Calculated properties

When tetragonal LiBeP (space group P4/nmm, tetragonal) is calculated with PBEsol, the heat of formation is -0.60 eV atom⁻¹.
We ran WC on rhombohedral WMoC (space group R3m, rhombohedral) (remark: doubtful: it includes the strain energy of another functional's geometry) and found that its heat of formation is -0.09 eV atom⁻¹.
When Rb3W (space group Fm-3m) is calculated with PBEsol, the heat of formation is 2.08 eV atom⁻¹.
We ran PET-OMat-S (machine-learned potential) on trigonal ditantalum boride (Ta₂B) (space group P3̄m1, trigonal) and found that its heat of formation is -0.40 eV atom⁻¹.
We ran PBEsol on tetragonal MoRuCo₂ (space group P4/mmm, tetragonal) and found that its heat of formation is -0.02 eV atom⁻¹.
When hexagonal ordered Hf₀.₅Zr₀.₅C (space group P6̄m2, hexagonal) is calculated with r2SCAN, the heat of formation is -0.87 eV atom⁻¹.
When hexagonal TiTaRu₂ (space group P6̄m2, hexagonal) is calculated with PBEsol, the heat of formation is -0.12 eV atom⁻¹.
We ran SevenNet-0 (machine-learned potential) on hexagonal MgAuSn (space group P6₃mc, hexagonal) and found that its heat of formation is -0.39 eV atom⁻¹.
When trigonal TiZr₂N₃ (space group P3̄m1, trigonal) is calculated with r2SCAN, the heat of formation is -1.90 eV atom⁻¹.
When calcite-type lutetium borate is calculated with SCAN (remark: doubtful: it includes the strain energy of another functional's geometry), the heat of formation is -3.37 eV atom⁻¹.
When tetragonal IrCuGa₂ (space group P4/mmm, tetragonal) is calculated with r2SCAN, the heat of formation is -0.21 eV atom⁻¹.
We ran PBE on GeSiO4 (space group Cmmm) and found that its heat of formation is -2.08 eV atom⁻¹.